Simulation summary

wurtzite GaN with Zr on 6.25% of the cation sites and compensating vacancies on 2.08% of the cation sites, stress-free, one quasi-random Ga44Zr3N48 cell, uniform polarization reversal through the layered hexagonal structure
functional: r2SCAN
remark: the same calculation in r2SCAN+rVV10 missed its lab check; real films switch at far lower fields
intrinsic switching field from the maximum slope of the energy path, forward: 31.4 MV/cm
intrinsic switching field from the maximum slope of the energy path, backward: 31.2 MV/cm